Simulation summary

At the LAK on r2SCAN geometries level, a Zn atom (bonded to 4 O; 3.65 Å from the defect) at interstitial H (charge -1; as H on metal; nearest metals In at 1.7 Å, Ga at 2.4 Å, In at 2.6 Å, In at 3.1 Å and In at 3.2 Å) in glassy InGaZnO4 (remark: such values missed their lab check; a learned potential made the glass; usually not the lowest form at this charge) shows a quadrupole coupling C_Q of ⁶⁷Zn of 20.1 MHz.